[PBEsol] hydroxylated α-cristobalite SiO2(101) (single silanols, 4.9 OH/nm²), band of the O-H stretch of weakly hydrogen-bonded OH bonded to Si (one mode per cell) at the reacting site before the step O-Hf(C5H5)(OH)2* + H2O → O-Hf(OH)3* + CpH (earlier: HfCp(NMe2)3 binds at O-H and loses NMe2 as HNMe2, then H2O replaces the grafted group's NMe2 with OH, releasing HNMe2 (twice)), 1.6 nm² cell (remark: not checked against measurements): infrared band strength per cell for out-of-plane polarisation = 12 km/mol